Simulation summary

r2SCAN+U+rVV10 run on KCdFe2Br8 [C2/m] finished: magnetisation = 0.27 T, spin polarisation at Fermi level = -100 %
r2SCAN+U run on rhombohedral SrNi(SO4)2 [No. 148] finished: magnetisation = 0.17 T
DFT-r2SCAN run on tetragonal Ti3RuCu2 [No. 123] finished: magnetisation = 0.17 T, spin polarisation at Fermi level = -10 %
r2SCAN+U run on SrCa2VF8 [P2/m] finished: magnetisation = 0.21 T
r2SCAN+rVV10 run on rhombohedral Eu2SeI2 [No. 166] finished: magnetisation = 0.90 T
DFT-r2SCAN run on VNiRuPt [Pmmm] finished: magnetisation = 0.14 T, spin polarisation at Fermi level = -58 %
r2SCAN+U run on tetragonal SrMg30TiO32 [No. 123] finished: magnetisation = 0.038 T
DFT-r2SCAN run on tetragonal Ti2CrCu [No. 123] finished: magnetisation = 0.18 T, spin polarisation at Fermi level = -24 %